- hydroxylated monoclinic HfO2(-111) with terminal and bridging OH densities of 2.3 and 2.3 nm⁻² respectively, band of the O-H stretch of OH bonded to Hf (one mode per cell) at the reacting site after the step O-H* + O-Hf(OH)3* → (O)2Hf(OH)2* + H2O (earlier: HfCl4 binds at O-H and loses Cl as HCl, then H2O replaces the grafted group's Cl with OH, releasing HCl (three times)), simulation cell of 1.3 nm²: GGA-PBEsol (remark: such values missed their lab check in r2SCAN+rVV10; the product may have lower forms) harmonic wavenumber 3817 cm-1
- hydroxylated (101) face of α-cristobalite SiO2 with 4.9 OH nm⁻² present as single silanols, band of the O-H stretch of weakly hydrogen-bonded OH bonded to Si (one mode per cell) at the reacting site before the step Hf-O-H* + SiMe3(NMe2) → Hf-O-SiMe3* + HNMe2 (earlier: HfCl4 binds at O-H and loses Cl as HCl, then H2O replaces the grafted group's Cl with OH, releasing HCl (three times)), simulation cell of 1.6 nm²: r2SCAN+rVV10 (remark: such values missed their lab check in r2SCAN+rVV10) harmonic wavenumber 3683 cm-1, harmonic wavenumber with D in place of H 2683 cm-1
- hydroxylated wurtzite ZnO(0001), with 5.6 bridging OH per nm², gain peak (mostly the bend of OH bonded to Hf and Zn) in the infrared difference spectrum (after less before, reacting groups only, field normal to the surface, 20 cm-1 line width) of the step O-H* + HfCl4 → O-HfCl3* + HCl, 1.1 nm² cell: r2SCAN+rVV10 (remark: such values missed their lab check in r2SCAN+rVV10; the slab has an unscreened polarization field; the product may have lower forms) harmonic wavenumber 1301 cm-1
- H-saturated Si(100)-2×1 (two H per dimer, one on each Si), band of the symmetric C-H stretch of CH3 bonded to N (2 modes per cell) at the reacting site after the step Si-H* + Mo(NtBu)2(NMe2)2 → Si-Mo(NtBu)2(NMe2)* + HNMe2, simulation cell of 1.2 nm²: GGA-PBEsol (remark: the product may have lower forms) harmonic wavenumber (intensity-weighted mean) 2887 cm-1
- β-Si3N4(0001) with 6.0 NH2/nm² and 6.0 NH/nm², band of the antisymmetric Si-N stretch of NH bonded to two Si (mixed with the bend of NH bonded to two Si; 9 modes per cell), simulation cell of 1.5 nm²: r2SCAN+rVV10 (remark: such values missed their lab check in r2SCAN+rVV10) harmonic wavenumber (intensity-weighted mean) 953 cm-1
- cubic GaP, O_P–O_P pair, charge +2, C2v symmetry, local vibrational mode: the 5th highest of 6 found about its light atoms, shared by the defect's O and O, in a phonon gap: r²SCAN (remark: its lab check passed, but had no case like this) harmonic wavenumber 296 cm-1, harmonic wavenumber (¹⁸O in place of ¹⁶O at both of the defect's O) 284 cm-1
- pristine Mo(110), band of the wag of H bonded to Mo and Si (one mode per cell) at the reacting site before the step SiH3* → SiH2* + H* (earlier: SiH4 dissociates at its bond to H), simulation cell of 1.1 nm²: rev-vdW-DF2 (remark: such values missed their lab check in r2SCAN+rVV10) harmonic wavenumber 330 cm-1
- pristine Ru(0001), band of the C-C stretch of CH bonded to two C and Ru (the 3rd highest in wavenumber of 4 such; one mode per cell) at the reacting site after the step RuCp2 → C10H9Ru* + H* (RuCp2 dissociates at a C-H bond of a ring), simulation cell of 1.0 nm²: rev-vdW-DF2 (remark: such values missed their lab check in r2SCAN+rVV10; the product may have lower forms) harmonic wavenumber 1099 cm-1
- bare W(110), band of the twist of CH2 bonded to C and S (mixed with the rock of CH3 bonded to C; one mode per cell) at the reacting site after the step EtSH → SEt* + H* (EtSH dissociates at a bond to H), 1.1 nm² cell: r2SCAN+rVV10 (remark: such values missed their lab check in r2SCAN+rVV10; the product may have lower forms) harmonic wavenumber 1006 cm-1, harmonic wavenumber with D in place of H 747 cm-1
- hydroxylated α-Al2O3(0001) (15.3 bridging OH/nm²), band of the rock of CH3 bonded to Si (the 3rd highest in wavenumber of 3 such; one mode per cell) at the reacting site after the step O-H* + O-SiMe2(NMe2)* → (O)2SiMe2* + HNMe2 (earlier: SiMe2(NMe2)2 binds at O-H and loses NMe2 as HNMe2), simulation cell of 1.4 nm²: r2SCAN+rVV10 (remark: such values missed their lab check in r2SCAN+rVV10; the product may have lower forms) harmonic wavenumber 699 cm-1
- zinc-blende SiGe (space group #216), V_Si–B_Ge pair, an ordered alloy, charge 0, C3v symmetry, local vibrational mode: the 2nd highest of 3, in a phonon gap: RPBE at r2SCAN's lattice (remark: its lab check passed, but had no case like this; may depend on the cell's size and k-points) harmonic wavenumber 275 cm-1
- wurtzite AlN, N_i–B_Al pair, charge +1, Cs symmetry, local vibrational mode: the 2nd highest of 2, mostly of atoms other than the defect's N and B, in a phonon gap: r²SCAN (remark: its lab check passed, but had no case like this; the ground state's spin is unsure) harmonic wavenumber 592 cm-1, harmonic wavenumber (¹⁰B in place of ¹¹B at the defect's B) 593 cm-1
- diamond-cubic Ge (space group #227), P_Ge–In_Ge pair, at the measured lattice, charge 0, C3v symmetry, local vibrational mode: the highest of 2, 2-fold degenerate: RPBE harmonic wavenumber (64-site cell, one k-point) 350 cm-1
- zinc-blende InP (space group #216), V_P–Si_In pair, charge 0, Cs symmetry, local vibrational mode: the 2nd highest of 6: PBEsol at r2SCAN's lattice harmonic wavenumber (64-site cell, one k-point) 365 cm-1
- bare Ir(111), band of the up-and-down vibration of H bonded to three Ir (one mode per cell) at the reacting site after the step SiHMe3 → SiMe3* + H*, 1.0 nm² cell: rev-vdW-DF2 (remark: such values missed their lab check in r2SCAN+rVV10; the product may have lower forms) harmonic wavenumber 1156 cm-1
- amorphous InGaZnO4 with a surface OH density of 6.9 nm⁻², band of the O-H stretch of OH bonded to Ga and Ti (one mode per cell) at the reacting site after the step O-H* + TiCl4 → O-TiCl3* + HCl, simulation cell of 1.2 nm²: r2SCAN+rVV10 (remark: such values missed their lab check in r2SCAN+rVV10; one small patch, and a learned potential made the glass; the product may have lower forms) harmonic wavenumber 3686 cm-1, anharmonic wavenumber (Morse estimate) 3493 cm-1, harmonic wavenumber with D in place of H 2683 cm-1
- hexagonal La2O3(0001) hydroxylated to 10.0 OH groups per nm², band of the O-H stretch of weakly hydrogen-bonded OH bonded to three La (the lower in wavenumber of 2 such; one mode per cell) at the reacting site after the step O-H* + HfCl4 → O-HfCl3* + HCl, simulation cell of 1.2 nm²: r2SCAN+rVV10 (remark: such values missed their lab check in r2SCAN+rVV10; one of several forms of this termination; the product may have lower forms) harmonic wavenumber 3677 cm-1, harmonic wavenumber with D in place of H 2676 cm-1
- zinc-blende GaAs (space group #216), O_As–Ga_As pair, charge -1, Cs symmetry, further mode above the host's phonon bands: the only one, largest on a Ga with 4 Ga as neighbours: r²SCAN harmonic wavenumber 305 cm-1
- wurtzite GaN (space group P63mc), Al on Ga's site next to interstitial N, charge +3, C3v symmetry, local vibrational mode: the 2nd highest of 6, 2-fold degenerate: HSE06 at r2SCAN's lattice (remark: may lie within the host's longitudinal optical band) harmonic wavenumber (72-site cell, one k-point) 793 cm-1